Calculated properties

DD-PBE0 on HSE06 geometries gives the aluminum-zinc pair (Al(Sn)–Zn(Sn)) in rutile SnO₂ (charge -2, spin 1/2, about Cs symmetry, nucleus: Sn with 6 O at 1.99 to 2.15 Å, 2.15 Å from the atom with the most spin) an integrated spin magnetization in the atom's Voronoi volume of -0.006 electrons. DD-PBE0 on HSE06 geometries predicts that the hafnium-silicon pair (Hf(Al)–Si(Al)) in alpha-Al₂O₃ [R3̄c] (charge +1, spin 1/2, about C3 symmetry, nucleus: Hf with 6 O at 2.04 to 2.07 Å, part of the defect, 2.7 Å from the atom with the most spin) (remark: this charge is never the stable one) has an integrated spin magnetization in the atom's Voronoi volume of 0.116 electrons. PBEsol on HSE06 geometries predicts that the cadmium-oxygen pair (Cd(Ga)–O(P)) in zinc blende GaP [F4̄3m] (charge -1, spin 1/2, about C3v symmetry, nucleus: Ga with 4 P at 2.36 to 2.37 Å, 3.99 Å from the atom with the most spin, mean of 3 alike) (remark: this charge is never the stable one; probably depends on the cell's size) has an integrated spin magnetization in the atom's Voronoi volume of 0.007 electrons. r2SCAN on HSE06 geometries predicts that fluorine on the carbon site adjacent to vanadium on the silicon site in 4H-SiC (4H polytype, charge +2, spin 1, on the hexagonal site of C and the quasi-cubic site of Si, about C1 symmetry, nucleus: C with 3 Si at 1.86 to 1.87 Å and 1 V at 2.03 Å, 2.03 Å from the atom with the most spin) has an integrated spin magnetization in the atom's Voronoi volume of -0.007 electrons. r2SCAN on HSE06 geometries gives La on Zr's site next to Sc on Zr's site in monoclinic ZrO2 [P21/c] (charge -1, spin 1/2, about C1 symmetry, nucleus: Sc with 7 O at 2.03 to 2.66 Å, part of the defect, 2.04 Å from the atom with the most spin) (remark: this charge is never the stable one) an integrated spin magnetization in the atom's Voronoi volume of -0.011 electrons. PBEsol on HSE06 geometries predicts that the aluminum-hydrogen pair (Al(Hf)–Hᵢ) in ferroelectric orthorhombic HfO₂ (charge -1, spin 1/2, about C1 symmetry, nucleus: Hf with 7 O at 2.04 to 2.26 Å, 3.22 Å from the atom with the most spin) (remark: this charge is never the stable one; the electron may be partly the host's own) has an integrated spin magnetization in the atom's Voronoi volume of 0.198 electrons. HSE06 predicts that Al on Zr's site next to Ti on Hf's site in HfZrO4 [Pc] (polar orthorhombic phase, Hf and Zr in alternate (001) planes, charge 0, spin 1/2, about C1 symmetry, nucleus: Hf with 7 O at 2.00 to 2.31 Å, 2.31 Å from the atom with the most spin) (remark: a lower, rearranged state exists) has an integrated spin magnetization in the atom's Voronoi volume of -0.008 electrons and an integrated d spin density inside the atomic PAW sphere of -0.007 electrons. HSE06 gives the gallium-vacancy pair (Ga(As)–V(As)) in zinc blende GaAs (charge 0, spin 1/2, about C1 symmetry, nucleus: Ga with 3 As at 2.43 to 2.51 Å and 1 Ga at 2.48 Å, 2.48 Å from the atom with the most spin) an integrated spin magnetization in the atom's Voronoi volume of 0.133 electrons, an integrated s spin density inside the atomic PAW sphere of 0.033 electrons, a spin-up minus spin-down p occupation in the atom's PAW sphere of 0.089 electrons and an integrated d spin density inside the atomic PAW sphere of 0.007 electrons. r2SCAN on HSE06 geometries gives the carbon-zirconium pair (C(Si)–Zr(Si)) in quartz (SiO₂) [P3₂21] (charge +1, spin 1/2, about C1 symmetry, nucleus: Si with 4 O at 1.60 to 1.63 Å, 3.4 Å from the atom with the most spin) an integrated spin magnetization in the atom's Voronoi volume of 0.000 electrons. r2SCAN on HSE06 geometries predicts that Hg on Si's site in zinc-blende SiGe [F-43m] (an ordered alloy, charge +1, spin 3/2, about Td symmetry, nucleus: Si with 4 Ge at 2.40 Å, 6.8 Å from the atom with the most spin, mean of 12 alike, the lower in isotropic coupling's size of 2 such) (remark: the ground state is unsure; probably depends on the cell's size; sensitive to the k-mesh) has an integrated spin magnetization in the atom's Voronoi volume of 0.004 electrons. r2SCAN on HSE06 geometries gives the fluorine-nitrogen pair (F(O)–N(O)) in hexagonal La₂O₃ [P3̄m1] (charge -1, spin 1/2, on the O site with 6 La at a mean 2.73 Å and the O site with 4 La at a mean 2.39 Å, about Cs symmetry, nucleus: La with 6 O at 2.37 to 2.97 Å and 1 N at 2.40 Å, 3.82 Å from the atom with the most spin) (remark: this charge is never the stable one; the defect's images may have set the spin's place) an integrated spin magnetization in the atom's Voronoi volume of 0.090 electrons. DD-PBE0 on HSE06 geometries predicts that palladium on the titanium site (Pd(Ti)) in antiferrodistortive SrTiO₃ (charge -2, spin 1, about Ci symmetry, nucleus: Ti with 6 O at 1.80 to 2.02 Å, 3.9 Å from the atom with the most spin, mean of 4 alike) (remark: some of the distortion may be the host's own) has an integrated spin magnetization in the atom's Voronoi volume of 0.025 electrons. r2SCAN on HSE06 geometries predicts that chromium on the titanium site (Cr(Ti)) in anatase TiO₂ [I4₁/amd] (charge -1, spin 3/2, about D2d symmetry, nucleus: Ti with 6 O at 1.90 to 2.01 Å, 3.01 Å from the atom with the most spin, mean of 4 alike) has an integrated spin magnetization in the atom's Voronoi volume of 0.013 electrons. r2SCAN on HSE06 geometries predicts that a substitutional molybdenum impurity (Mo(C)) in cubic C [Fd3̄m] (charge +1, spin 1/2, about C2v symmetry, nucleus: C with 4 C at 1.54 to 1.56 Å, 2.94 Å from the atom with the most spin, mean of 4 alike) has an integrated spin magnetization in the atom's Voronoi volume of 0.002 electrons. r2SCAN on HSE06 geometries predicts that nickel on the hafnium site (Ni(Hf)) in tetragonal HfSiO₄ [I4₁/amd] (charge 0, spin 1, about C1 symmetry, nucleus: O with 1 Si at 1.63 Å, 1 Hf at 2.06 Å and 1 Ni at 2.14 Å, 2.14 Å from the atom with the most spin) has an integrated spin magnetization in the atom's Voronoi volume of 0.041 electrons. r2SCAN on HSE06 geometries predicts that the fluorine-iron pair (F(O)–Fe(Ga)) in β-Ga₂O₃ [C2/m] (charge 0, spin 2, on the O site with 3 Ga at a mean 1.91 Å and the Ga site with 6 O at a mean 2.00 Å, about C1 symmetry, nucleus: O with 3 Ga at 1.86 to 2.01 Å and 1 Fe at 2.19 Å, 2.19 Å from the atom with the most spin, mean of 2 alike) has an integrated spin magnetization in the atom's Voronoi volume of 0.048 electrons. HSE06 predicts that the gallium-nickel pair (Ga(Si)–Niᵢ) in diamond cubic Si [Fd3̄m] (charge 0, spin 1/2, about Cs symmetry, nucleus: Si with 4 Si at 2.34 to 2.46 Å and 1 Ni at 2.36 Å, 2.36 Å from the atom with the most spin, mean of 2 alike) has an integrated spin magnetization in the atom's Voronoi volume of -0.003 electrons, an integrated s spin density inside the atomic PAW sphere of -0.002 electrons, a spin-up minus spin-down p occupation in the atom's PAW sphere of -0.005 electrons and an integrated d spin density inside the atomic PAW sphere of 0.003 electrons. HSE06 gives interstitial Mn in diamond-cubic Ge [Fd-3m] (at the measured lattice, charge +1, spin 2, about C3v symmetry, nucleus: Ge with 4 Ge at 2.45 to 2.53 Å and 1 Mn at 2.46 Å, 2.46 Å from the atom with the most spin) an integrated spin magnetization in the atom's Voronoi volume of 0.002 electrons, an integrated s spin density inside the atomic PAW sphere of -0.010 electrons and an integrated d spin density inside the atomic PAW sphere of -0.004 electrons. PBEsol on HSE06 geometries predicts that the nitrogen-vacancy pair (N(O)–V(O)) in rock salt MgO (charge +2, spin 1/2, about C2 symmetry, nucleus: Mg with 5 O at 2.08 to 2.13 Å and 1 N at 2.22 Å, 2.22 Å from the atom with the most spin, mean of 2 alike) has an integrated spin magnetization in the atom's Voronoi volume of -0.003 electrons.